the amorphous Al2O3/crystalline MoTiC2 interface, with 4.5 O/nm² at the interface was studied in DFT (r2SCAN) (remark: a learned potential made the glass; this method failed its lab check), where its effective work function equals 4.148 eV.

Within r2SCAN+rVV10, the Fm-3m BaS(100)/P-3m1 CaO2H2(0001) interface is found to have a work of separation of 0.61 J/m², a shortest distance across of 2.12 Å and an interface dipole of 1.46 eV.

the Pm-3m ScAl3(111)/R-3 CaPdF6(01-12) interface was studied in r2SCAN+rVV10 (remark: this method failed a lab check: work of separation), where its work of separation equals 5.89 J/m².

I4/mmm KrF2(211) with a P6_3/mmc BN(0001) overlayer was studied in r2SCAN+rVV10 with HSE06 band edges, where its valence offset (film less substrate) equals 2.04 eV and its conduction offset (film less substrate) equals 2.91 eV.

Within r2SCAN+rVV10 with HSE06 band edges, P4/mmm TiAlN2(001) [rock salt (100)] on Immm LiC(101) (remark: this method failed a lab check: a barrier's change between two metals on one substrate) is found to have an electron barrier of 0.42 eV and a hole barrier of 4.23 eV.

Within r2SCAN+rVV10 with HSE06 band edges, P4/mmm MnPt(001) on P4/nmm LaCuOS(001) (remark: this method failed a lab check: a barrier's change between two metals on one substrate) is found to have an electron barrier of 2.16 eV and a hole barrier of 0.69 eV.

Within r2SCAN+rVV10, 2L-AgIO3 is found to have a work of separation of 0.708 J/m², a shear stiffness of 45.8 GPa/nm and a gap between the layers' outermost nuclei of 2.491 Å.

Within r2SCAN+rVV10, the P6_3/mmc RhTe(10-10)/P4_2/mnm Bi2MgO6(110) interface is found to have a shortest distance across of 1.93 Å and an interface dipole of -2.17 eV.

Within hybrid DFT (HSE06), I-42d AgGaSe2(110) on I-42d CdSiAs2(110) (remark: not checked against measurements) is found to have a valence offset (film less substrate) of -0.47 eV and a conduction offset (film less substrate) of -0.54 eV.

Within r2SCAN+rVV10, the P6_3/mmc Ti3Al(0001)/R-3m Sb2Te2Se(0001) interface is found to have a shortest distance across of 2.66 Å and an interface dipole of 0.24 eV.

Within r2SCAN+rVV10 with HSE06 band edges, C2 BaTi2O5(10-1) on Amm2 BaTiO3(010) is found to have a valence offset (film less substrate) of 0.21 eV and a conduction offset (film less substrate) of 0.27 eV.

Within r2SCAN+rVV10, HfSe3 on ZrS2 is found to have a binding energy of 15.17 meV/Å², a spacing of 3.40 Å and an interface dipole of -0.136 eV.

Within r2SCAN+rVV10, the R-3m PtTe(0001)/P-4m2 Si3Ge(210) [diamond structure (310)] interface (remark: this method failed a lab check: work of separation) is found to have a work of separation of 0.94 J/m².

Within r2SCAN+rVV10, the Fd-3m TiW(110) [bcc (110)]/Fd-3m La2Hf2O7(110) interface (remark: this method failed a lab check: work of separation) is found to have a work of separation of 1.43 J/m².

the interface between amorphous Zr0.9Al0.1O1.67N0.19 and Si was studied in DFT (r2SCAN) (remark: a learned potential made the glass; this method failed its lab check), where its insulator density equals 5.091 g/cm³ and its insulator's optical permittivity equals 4.628.

Within r2SCAN+rVV10 with HSE06 band edges, I-43m Li3NbO4(110) with a F-43m GaAs(110) overlayer is found to have a valence offset (film less substrate) of 3.25 eV and a conduction offset (film less substrate) of -0.93 eV.